DFT results

Within SG4, CaPbTe<sub>2</sub> in No. 123 is found to have an electron band mass of 0.12 m₀.

Within WC, ordered Mg<sub>0.25</sub>Zn<sub>0.75</sub>Se in No. 215 is found to have an electron band mass of 0.11 m₀.

Within GLLB-SC, RbInI<sub>4</sub>O<sub>12</sub> in No. 5 (+1% biaxial strain in the (001) plane) is found to have an electron band mass of 2.08 m₀.

NaGaS2 in I-42d was studied in DFT-r2SCAN, where its electron band mass equals 0.31 m₀.

Within r2SCAN+D4, kyanite (Al2SiO5) in P-1 (-1.6% uniaxial strain along [100]) is found to have an electron band mass of 0.42 m₀.

NiCO3 in R-3c (+2% uniaxial strain along [1-100], other dimensions held) was studied in DFT-PBEsol (remark: not the ground state; doubtful), where its electron band mass equals 2.47 m₀.

Within DFT-HSE06, In<sub>6</sub>AlSb<sub>7</sub> in No. 146 is found to have an electron band mass of 0.03 m₀.

LaMnSbO<sub>6</sub> in No. 149 was studied in rVV10+U, where its electron band mass equals 1.56 m₀.

ordered Al<sub>0.125</sub>Sc<sub>0.75</sub>In<sub>0.125</sub>N in No. 12 was studied in DFT-r2SCAN, where its electron band mass equals 0.34 m₀.

Cd<sub>6</sub>STe<sub>5</sub> in No. 156 was studied in DFT-PBEsol, where its electron band mass equals 0.06 m₀.

Within DFT-PBEsol, Mg<sub>3</sub>PbZn<sub>2</sub>S<sub>6</sub> in No. 1 is found to have an electron band mass of 0.85 m₀.

Within HLE16, CaTiIrGa in F-43m (remark: doubtful) is found to have an electron band mass of 1.41 m₀.

Within DFT-r2SCAN, strontium metatantalate (SrTa<sub>2</sub>O<sub>6</sub>) in No. 123 (+2% biaxial strain in the (001) plane) (remark: doubtful) is found to have an electron band mass of 0.44 m₀.

Within BEEF-vdW, Tl<sub>3</sub>WO<sub>3</sub>F<sub>3</sub> in No. 146 is found to have an electron band mass of 0.89 m₀.

Within DFT-PBEsol, CaSnN2 in P4/nmm is found to have an electron band mass of 0.18 m₀.

Within DFT-PBEsol, ordered Ba<sub>0.5</sub>Sr<sub>0.5</sub>ZrO<sub>3</sub> in No. 51 (Pmma order with 67% unlike pairs) is found to have an electron band mass of 0.53 m₀.

Within PBEsol+D3(BJ), α-mercury sulfide (at 0.5 GPa) is found to have an electron band mass of 0.74 m₀. Experiment gives HgS (zinc blende, F-43m) at ambient pressure an electron mass of 0.05 m_e.

CaCu<sub>2</sub>GeSe<sub>4</sub> in No. 82 was studied in DFT-PBEsol (remark: doubtful: the gap is so narrow that the bands may be inverted), where its electron band mass equals 0.07 m₀.

beryllium chloride (BeCl<sub>2</sub>) in No. 72 (on the lattice of BeBr2) was studied in DFT-r2SCAN, where its electron band mass equals 0.47 m₀.

Within TASK, indium monosulfide (InS) in No. 194 (at 2 GPa) is found to have an electron band mass of 0.23 m₀. In experiments on InS (orthorhombic, Pnnm) at ambient pressure, the electron mass is 0.4 m_e.

9R-barium metasilicate was studied in SCAN, where its electron band mass equals 0.42 m₀.

Within DFT-PBEsol, BaAg<sub>2</sub>TiTeS<sub>2</sub>Se in No. 1 is found to have an electron band mass of 1.36 m₀.

C<sub>34</sub>H<sub>20</sub>F<sub>4</sub>O<sub>2</sub> in No. 2 (at 6 GPa) was studied in mBEEF (remark: doubtful), where its electron band mass equals 1.98 m₀.

CsCaSbCl<sub>6</sub> in No. 149 was studied in DFT (LDA) (remark: doubtful: it relaxed to a cell whose proportions differ from the given one's by over 8%), where its electron band mass equals 0.87 m₀.